DFT results

PdCo₃ (space group P6̄m2) was studied in WC, where its average DOS within approximately ±0.2 eV of the Fermi level equals 1.031 states/eV per atom, its Fermi velocity averaged over the Fermi surface equals 2.892 10⁵ m/s, its spin polarization P close to the Fermi level equals -69.06 % and its highest spin magnetic moment among all atomic sites equals 1.834 μB.